First-principles data

PBE0 gives InAlN2 (P3m1) (+1.5% uniaxial strain along [0001]) a calculated smallest direct gap of 2.631 eV. As measured, Al0.5In0.5N (alloy, wurtzite, P63mc) has an optical gap of 2.56 eV (film, sputtered on sapphire, degenerate n-type 10^20-10^21 cm-3, Burstein-Moss shifted).
BLYP predicts that elpasolite cesium lithium lanthanum chloride has a calculated smallest direct gap of 4.151 eV.